Task: estimate the PET-OMAD-S (machine-learned potential) result for ordered Sc₄AsSe₂.₅S₀.₅ (Immm).
Answer: bulk modulus B_0 93 GPa

Task: estimate the MACE-MPA-0 (machine-learned potential) result for Ag₂Zn₂TeO₆ (C2/m).
Answer: bulk modulus B_0 67 GPa